Calculated properties

Q: What does PET-OMat-S (machine-learned potential) give for MnFeNiGa (space group Imm2)?
A: The cell volume per atom is 12 Å^3/atom.

Q: What does LDA give for LaScIn4 (space group P6/mmm) (remark: doubtful)?
A: The electronic DOS in a window of about ±0.2 eV centered on the Fermi energy is 0.447 states/eV per atom.

Task: estimate the r2SCAN result for HfZr2SiC4 (space group P3m1) ((11-20) plane strained biaxially by -1.5%).
Answer: relative change in the (11-20) interplanar spacing 1.586 %

Task: estimate the r2SCAN result for ScRuCo2C (space group P4/mmm).
Answer: electronic DOS in a window of about ±0.2 eV centered on the Fermi energy 0.401 states/eV per atom, spin polarization around the Fermi energy -10.49 % and largest single-site spin moment (m_max) 1.022 μB

Q: What does r2SCAN give for Mg2Cd3SSe4 (space group R3m) ((0001) plane strained biaxially by -1.5%)?
A: The relative change in the (0001) interplanar spacing is 1.261 %.

Task: estimate the r2SCAN result for YNiIn (space group P-62m).
Answer: softest optical mode frequency at q = 0 (negative if unstable) 86.65 cm-1

Q: What does B3PW91 give for TlNaCu2Se2 (space group P-3m1)?
A: The calculated E_g is 1.3 eV.

Q: What does PBEsol give for Ca3SeO6 (space group R-3)?
A: The orientationally averaged refractive index in the long-wavelength limit is 1.975 and the birefringence (n_e − n_o) is -0.001.

Task: estimate the WC result for Sc2AlN3 (space group C2/m) (remark: doubtful: the gap is so narrow that the bands may be inverted).
Answer: electron effective mass m* 0.29 m_0

Q: What does r2SCAN+D3(BJ) give for MgCu2HfTe4 (space group I-42m) ((001) plane strained biaxially by -3%)?
A: The energy relative to the unstrained structure is 8.819 meV per atom and the mean in-plane stress σ_∥ (positive = tensile) is -1.632 GPa.

Task: estimate the PBEsol result for Sc3SeS2 (space group Cmcm).
Answer: cell volume per atom 18 Å^3/atom

Q: What does PET-OMat-S (machine-learned potential) give for Hf2RuCu (space group P4/mmm) (remark: without LO-TO splitting)?
A: The top zone-centre optical mode is 174 cm-1.